Computed values

Within r2SCAN, Al₈PAs₃Sb₄ [C2, #5] (+1.5% [010] uniaxial strain) is found to have an electron effective mass of 0.34 m₀.

Zn₃Be₂S₄Te [R3m, #160] was studied in WC, where its electron effective mass equals 0.20 m₀.

Within r2SCAN, Mg3S2Te [P63mc] is found to have an electron effective mass of 0.27 m₀.

Within optB88-vdW, COTe [R3m] (+1% uniaxial strain along [11-20]) (remark: doubtful) is found to have an electron effective mass of 1.02 m₀.